First-principles data

- antipolar orthorhombic (Pbca) Hf0.5Zr0.5O2 with Y on 18.8% of the cation sites and compensating vacancies on 4.69% of the O sites, stress-free, one quasi-random Hf13Zr13Y6O61 cell: LDA (remark: not checked against measurements; the polar phase is strongly distorted; a more distorted form of the stress-free polar phase is lower; the antipolar phase is strongly distorted; a more distorted form of the stress-free antipolar phase is lower) total energy difference with respect to the polar Pca2_1 polymorph -23.5 meV per formula unit
- (110)-oriented tungsten with 7.1 × 10¹⁴ oxygen atoms/cm² added to its bare surface, recoil ejection of O from the surface, PKA: outermost O with 3 O–W bonds to the surface, direction: outward normal, cell: 0.85 nm², temperature: 0 K: r2SCAN (remark: this method missed its lab check on differences between elements' cohesive energies) single-point removal energy of neutral O with no geometry optimization 7.36 eV
- CH3CH2CHC adsorbed on Ru(10-15): optB88-vdW//rev-vdW-DF2 (remark: the same calculation in rev-vdW-DF2 missed its lab check) E_form using CH4 gas and H2 gas as references 2.27 eV
- monoclinic ZrO2(010) between TiN(001) electrodes with 5.5 more O per nm², N atom (bonded to 6 Ti at 2.09 to 2.15 Å; 4.3 Å into the electrode from the electrode's outer plane) in a stack: PBEsol ΔSCF on r2SCAN geometries (remark: atoms' shifts narrowly missed their lab check; one small model of the interface) Fermi-level-referenced N 1s binding energy (calibrated with one measured line) 397.40 eV, N 1s chemical shift from the mean binding energy in the electrode interior 0.00 eV, initial-state shift ΔE_B of the N 1s level relative to its mean in the interior of the electrode 0.00 eV, final-state effect on the nitrogen 1s binding energy relative to the average inside the electrode 0.00 eV
- P42/mnm phase of SnO2 containing 1.7×10²¹ tungsten atoms per cm³ in place of 6.25% of its tin atoms, without spin-orbit coupling, periodic arrangement of neutral dopant atoms, undoped bulk r2SCAN cell dimensions: LAK on r2SCAN geometries (remark: not checked against measurements; dopant states pin the Fermi level, so the carrier count is an estimate) Fermi energy measured from the bottom of the conduction band 0.807 eV
- O vacancy with 2 N replacing 2 neighboring O near the a-SiO2/a-InGaZnO4 interface (model 2), 0.5 Å into the a-InGaZnO4 from interface 2: HSE06 (remark: one site in one model; a metastable level; the defect moves or rebonds away from this site; includes a wider rearrangement of the stack; an unsure charge correction; this method missed its lab check) ε(+3/+2) − E_VBM, a-InGaZnO4 1.24 eV
- α-quartz SiO2 (space group P3221), interstitial Pt, charge -1, spin 1/2, about C1 symmetry, nucleus: Pt with 1 Si at 2.20 Å and 2 O at 2.34 to 2.35 Å, part of the defect and with the most spin: HSE06 (remark: this charge is never the stable one) net unpaired spin inside the atomic Voronoi polyhedron 0.540 electrons, net s-electron spin within the atom's projector augmented-wave sphere 0.129 electrons, spin-up minus spin-down p occupation in the atom's PAW sphere 0.005 electrons, d-orbital spin population in the atom's PAW sphere 0.247 electrons
- Rh (space group Fm-3m), free-standing (110) slab, 0.67 nm thick,, slab of 5 atomic layers, ordered O adlayer (9.8 atoms/nm²) on the top surface: r2SCAN (remark: not checked against measurements; magnetic here, unlike the bulk, perhaps spuriously) E_ads per O atom (vs. ½ O2, negative = exothermic, ZPE excluded) -1.61 eV
- amorphous InGaZnO4, O atom (bonded to 2 In, 1 Ga and 1 Zn; 3.42 Å from the defect) at an O vacancy (charge 0; the missing O was bonded to 2 Ga and 1 Zn; nearest metals Ga at 2.3 Å, Zn at 2.7 Å, Ga at 3.1 Å, Ga at 3.2 Å and Zn at 3.5 Å): r2SCAN (remark: not checked against measurements; a learned potential made the glass; includes a lasting rearrangement of the glass; with the core hole its sign may differ) initial-state O 1s core-level binding energy shift relative to the O average in the defect-free film -0.08 eV, O 1s BE shift (initial state only, same atom, defective minus pristine) -0.15 eV
- monoclinic (P21/c) Hf0.5Zr0.5O2 with Al on 6.25% of the cation sites, Y on 6.25% of the cation sites and compensating vacancies on 3.12% of the O sites, stress-free, one quasi-random Hf14Zr14Al2Y2O62 cell: r2SCAN+rVV10 (remark: not checked against measurements) total energy difference with respect to the polar Pca2_1 polymorph -29.7 meV per formula unit
- (10-14)-oriented MgCl2 surface, reaction Mg(CO)2* + 2 Cl* → Mg vacancy + MgCl2(CO)2(g) at a top Mg atom (originally bonded to 5 Cl), surface area of 1.56 nm² per cell: RPBE//r2SCAN+rVV10 (remark: not checked against measurements; a state may be metastable) energy to desorb the etch product 0.83 eV
- Ti(NH)I(ads) → Ti(NH)(ads) + I(ads) on TiN(100) with mixed N/Ti termination: r2SCAN+rVV10//rev-vdW-DF2 (remark: the same calculation in rev-vdW-DF2 missed its lab check; the top lies below the separated reactants or products) energy barrier for the surface reaction from the adsorbed initial state 1.39 eV